First-principles data

Crystal	Space group	Theory	Result
In2PAs	P-4m2	GFN1-xTB (tight binding)	isotropic shear modulus μ (Hill approximation) 18.88 GPa; polycrystalline Young's modulus (Hill) 51.28 GPa; elastic tensor component C11 90.84 GPa; elastic tensor component C12 39.24 GPa; elastic tensor component C13 51.47 GPa; elastic tensor component C33 77.01 GPa
WO3	Pm-3m	PET-OMat-S (machine-learned potential)	isotropic shear modulus μ (Hill approximation) 125.2 GPa; polycrystalline Young's modulus (Hill) 315.7 GPa; relative energy E_rel (reference: P6/mmm structure) -2.96 meV per atom; polycrystalline Poisson's ratio ν (Hill average) 0.261; longitudinal sound velocity vl (polycrystalline) 7.591 km/s; polycrystalline transverse sound velocity 4.321 km/s